Computed values

Within r²SCAN+U, NiBaP2O7 (P-1) is found to have an isochoric specific heat capacity (298 K) of 0.495 J g⁻¹ K⁻¹.